DFT results

| Crystal | Space group | System | Functional | Remark | Result | lab value |
|---|---|---|---|---|---|---|
| Au5Sn | R32 | +1.5% uniaxial strain along [0001] | DFT (PBEsol) | doubtful: the k-mesh, or the interpolation on it, may be too coarse | E_strain 1.547 meV per atom; uniaxial stress (tension positive) 1.918 GPa | - |
| MoWTe4 | P-6m2 | 1/1 superlattice | rVV10 | doubtful | directional harmonic mean hole mass ⟨1/m_h*⟩⁻¹ 1.377 m₀ | - |
| InSiS3 | P-31m | -1% biaxial strain in the (0001) plane | DFT-LDA | - | E_strain 2.106 meV per atom; mean in-plane stress (negative in compression) -1.649 GPa | - |
| YPd | Cmcm | +1.2% uniaxial strain parallel to [010] | r2SCAN meta-GGA | - | longest center-to-vertex distance in the Pd coordination polyhedron 3.000 angstrom; average transverse strain -0.423 % | - |
| TaTiGe2Si2 | C2 | keeping the ZrTiGe2Si2 lattice | DFT (PBEsol) | - | λ_e-ph 0.366; electron mean free path (EMFP) at 300 K 10.24 nm | - |
| RbMgAgTe2 | I-4m2 | +1% uniaxial strain along [001], other dimensions held | GW (G0W0@HSE06) | - | theoretical energy band gap 2.8 eV | - |
| Mo4Al3 | I4/mmm | - | vdW-DF-cx | - | mean density of states in a window of roughly ±0.2 eV centred on E_F 0.635 states/eV per atom | - |
| La6As3P | Cm | - | DFT (PBEsol) | - | volume 32 Å3/atom | - |
| Co2CuAl | I4/mmm | - | r2SCAN meta-GGA | - | frequency of the lowest Γ-point optical mode (negative values denote imaginary frequencies) 188.1 cm^-1 | - |
| LaSeCl | F-43m | - | SevenNet-0+D3(BJ) (machine-learned potential) | - | longitudinal sound velocity v_l (polycrystalline) 3.828 km s⁻¹; transverse elastic wave velocity in the polycrystal 1.418 km s⁻¹; Debye temperature derived from elastic moduli 158.6 K | - |
| Al2BNP2 | Cm | - | r2SCAN meta-GGA | - | ΔE_f -0.7 eV/atom | - |
| Ti2Zr2N3 | C2/m | keeping the Ti2V2N3 lattice | HSE06 hybrid DFT | - | mean density of states in a window of roughly ±0.2 eV centred on E_F 0.286 states/eV per atom | - |
| wurtzite CdO | - | Cmc2₁ starting structure | HSE12s | - | theoretical minimum direct energy gap 1.403 eV | CdO (Fm-3m): smallest direct gap = 2.2 eV |
| Ta5Co | Cmmm | - | HSE06 hybrid DFT | - | frequency of the lowest Γ-point optical mode (negative values denote imaginary frequencies) 100.0 cm^-1 | - |
| CoAl2 | Fm-3m | - | r2SCAN meta-GGA | - | density 4.239 g/cm3; average distance from each atom to its closest neighbor 2.431 angstrom; unit-cell edge length a 5.614 angstrom; average of the 8 shortest interatomic distances from the Co site 2.431 angstrom | - |
| Co3Si2 | R-3m | on the lattice of Co3Ge2 | PBEsol+DMFT | - | maximum PM-phase persistent d-shell moment 0.347 μB; maximum equal-time d-shell moment 1.435 μB; quasiparticle mass renormalization 1.641 | - |
| TiZrGe | Pmm2 | - | PBEsol+SOC | - | mean density of states in a window of roughly ±0.2 eV centred on E_F 0.829 states/eV per atom | - |
| Fe2Pd3Au | P4/mmm | - | SevenNet-l3i5 (machine-learned potential) | - | polycrystalline shear modulus in the Voigt-Reuss-Hill approximation 48.48 GPa; VRH Young's modulus 133.9 GPa; elastic stiffness c11 316.7 GPa; elastic stiffness c12 96.17 GPa; elastic stiffness c13 149.3 GPa; elastic stiffness c33 273.4 GPa | - |
| NbWAu8 | Cmmm | - | vdW-DF-cx | - | mean density of states in a window of roughly ±0.2 eV centred on E_F 0.463 states/eV per atom | - |
| CdN6 | C2 | at 10 GPa | DD-r2SCANH | - | theoretical energy band gap 3.5 eV | - |
| Hg2SnPbAs4 | I-42m | keeping the Hg2SnGeAs4 lattice | TM | - | theoretical energy band gap 0.0 eV | - |
| ZnAu2Al | P4/mmm | on the lattice of MgAu2Al | r2SCAN meta-GGA | - | average distance from each atom to its closest neighbor 2.788 angstrom; average of the 8 shortest interatomic distances from the Zn site 2.788 angstrom | - |
| SrO2 | Cmcm | -1% biaxial strain in the (001) plane | r2SCAN meta-GGA | - | E_strain 1.593 meV per atom; mean in-plane stress (negative in compression) -1.489 GPa | - |
| Zn2Si2PSb3 | C2 | - | HSE06 hybrid DFT | without LO-TO splitting | highest-frequency Γ mode without LO–TO splitting 443 cm^-1 | - |